Simulation summary

Be2SnGeP4 (I-4), Be vacancy, site 2c at 0 0.5 0.25 / DD-RSH-CAM (remark: further charges may be stable) / (+1/+2) CTL above the VBM 0.43 eV / (+1/+2) CTL below the CBM 1.26 eV / (−2/+1) CTL above the VBM 0.76 eV / (−2/+1) CTL below the CBM 0.93 eV
chalcostibite copper antimony disulfide (Pnma, no. 62), (010) facet, top layer CuSbS₂, then CuSbS₂, from the bulk band edges / r²SCAN+rVV10 / conduction band minimum below the vacuum level 4.1 eV; vs lab value: CuSbS2 (Pnma): electron affinity = 3.43 eV (XPS)
LiTlS (P4/nmm, no. 129), Ni substitutional on Li / r²SCAN+rVV10 with HSE06 band edges / N_unpaired (q = +2) 3 / N_unpaired (q = +1) 2 / N_unpaired (q = 0) 1 / N_unpaired (q = -1) 0.00
AgZn₂GaSe₄ (I4̄2m, no. 121), Zn-site vacancy, under the most favorable growth conditions for the defect / r²SCAN with HSE06 band edges / formation energy E_f of the defect with charge +3 for a Fermi level at the top of the valence band 2.16 eV / formation energy E_f of the defect with charge +2 for a Fermi level at the top of the valence band 1.70 eV / formation energy E_f of the defect with charge +1 for a Fermi level at the top of the valence band 2.09 eV / formation energy E_f of the defect with charge 0 for a Fermi level at the top of the valence band 1.93 eV / formation energy E_f of the defect with charge -1 for a Fermi level at the top of the valence band 2.23 eV / formation energy E_f of the defect with charge -2 for a Fermi level at the top of the valence band 2.72 eV
ThMoB4 (Cmmm), (010) surface, ending in Th over 2 B / DFT-r2SCAN / work function Φ 3.0 eV
terbium tritelluride (Cmcm, no. 63), (010) facet, top layer 2 Te, then Tb / r²SCAN+rVV10 / work function Φ 5.0 eV
fluorite calcium fluoride, complex formed by an O substitutional on F and a F-site vacancy / DFT-HSE06 / pair binding energy for O_{F}⁰ + V_{F}⁺¹ -> (O_{F}-V_{F})⁺¹ (energy cost of separating the pair) 0.18 eV / pair binding energy for O_{F}⁻¹ + V_{F}⁺¹ -> (O_{F}-V_{F})⁰ (energy cost of separating the pair) 0.66 eV / pair binding energy for O_{F}⁻¹ + V_{F}⁰ -> (O_{F}-V_{F})⁻¹ (energy cost of separating the pair) 0.06 eV / pair binding energy for O_{F}⁻¹ + V_{F}⁻¹ -> (O_{F}-V_{F})⁻² (energy cost of separating the pair) -0.59 eV
alpha-TiNBr (Pmmn), interstitial N, in equilibrium with the phases into which the crystal would decompose / r²SCAN+rVV10 with HSE06 band edges (remark: further charges may be stable) / formation energy E_f of the defect with charge +3 for a Fermi level at the top of the valence band 0.18 eV / formation energy E_f of the defect with charge +2 for a Fermi level at the top of the valence band 1.64 eV / formation energy E_f of the defect with charge +1 for a Fermi level at the top of the valence band 2.57 eV / formation energy E_f of the defect with charge 0 for a Fermi level at the top of the valence band 3.51 eV / formation energy E_f of the defect with charge -1 for a Fermi level at the top of the valence band 4.52 eV
La₃Cu₃Bi₄ (I4̄3d, no. 220), H interstitial defect / r²SCAN+rVV10 with HSE06 band edges (remark: further charges may be stable) / (−1/+1) CTL above the VBM 0.49 eV / (−1/+1) CTL below the CBM 0.05 eV
Ag₃(NO₃)₂(N₃) (Cmc2₁, no. 36), (100) facet, top layer O, then NO, from the bulk band edges / DFT-HSE06 / ionization potential (IP) 8.1 eV
Ba3V2O8 (R-3m), O vacancy, site 6c at 0 0 0.33, in the growth that favours it most / r²SCAN with HSE06 band edges (remark: further charges may be stable) / formation energy E_f of the defect with charge +2 for a Fermi level at the top of the valence band -6.25 eV / formation energy E_f of the defect with charge +1 for a Fermi level at the top of the valence band -2.95 eV / formation energy E_f of the defect with charge 0 for a Fermi level at the top of the valence band 0.80 eV
diamond-cubic Ge (Fd-3m), N on Ge's site next to N on Ge's site / DFT-r2SCAN / pair binding energy for N_{Ge}⁰ + N_{Ge}⁰ -> (N_{Ge}-N_{Ge})⁰ (energy cost of separating the pair) 1.91 eV
Na3ScF6 (P21/c), interstitial F / DD-RSH-CAM / (0/+1) CTL above the VBM 3.10 eV / (0/+1) CTL below the CBM 10.83 eV / (−1/0) CTL above the VBM 5.45 eV / (−1/0) CTL below the CBM 8.48 eV
Sc₅Te₄ (I4/m, no. 87), (310) facet, top layer Te, then Sc, Te and Sc / r²SCAN+rVV10 / magnetization integrated within the sphere around each topmost Sc atom 0.41 μB
perovskite SrHfS3 (Pnma), N on S's site, site 4c at 0.48 0.25 0.59, in the growth that favours it most / r²SCAN with HSE06 band edges / formation energy E_f of the defect with charge +3 for a Fermi level at the top of the valence band 1.10 eV / formation energy E_f of the defect with charge +2 for a Fermi level at the top of the valence band 1.73 eV / formation energy E_f of the defect with charge +1 for a Fermi level at the top of the valence band 2.44 eV / formation energy E_f of the defect with charge -1 for a Fermi level at the top of the valence band 2.76 eV
NaVO₂F₂ (P2₁, no. 4), H interstitial defect / DFT-HSE06 (remark: further charges may be stable) / (0/+1) CTL above the VBM 2.61 eV / (0/+1) CTL below the CBM 1.25 eV
SnGe₂Si (I4̄2d, no. 122), (101) facet, top layer Sn, then Ge, from the bulk band edges / DFT-HSE06 / conduction band minimum below the vacuum level 3.5 eV
Cu₂MgSiSeS₃ (Pmn2₁, no. 31), random alloy / DFT-r2SCAN / enthalpy of mixing 5.4 meV per atom / interaction parameter Ω 0.058 eV per shared site / calculated density 3.79 g/cm³ / excess volume over the linear Vegard interpolation between end members -0.1 %
monoclinic ScOF (P21/c), (001) surface, ending in O over F / DFT-r2SCAN / energy of occupied surface states above the valence band maximum 0.43 eV / direction-averaged surface stress (tensile positive) 1.4 N/m
Zr₅Pt₃ (P6₃/mcm, no. 193), (101̄1) facet, top layer ZrPt, then Zr and, on the other side, top layer Zr, then Pt / DFT-r2SCAN / mean E_surf 1.86 J m⁻² / mean direction-averaged surface stress (tensile positive) 1.4 N/m
ZrNbP (Pnma, no. 62), (210) facet, top layer P, then Zr / DFT-r2SCAN / work function Φ 3.9 eV
K₂NaCo(CN)₆ (P2₁/c, no. 14), (001) facet, top layer N, then K and C, from the bulk band edges / DFT-HSE06 / ionization potential (IP) 8.2 eV
L21 Ni₂TiGa, (100) facet, top layer half a plane of Ni, then TiGa / DFT-r2SCAN / direction-averaged surface stress (tensile positive) 2.5 N/m
wurtzite gallium nitride, complex formed by a Cd substitutional on Ga and a Zn substitutional on Ga / DFT-r2SCAN / E_rel (lowest found at r = 4.5 Å, q = -2, zero at the nearest pair) -0.21 eV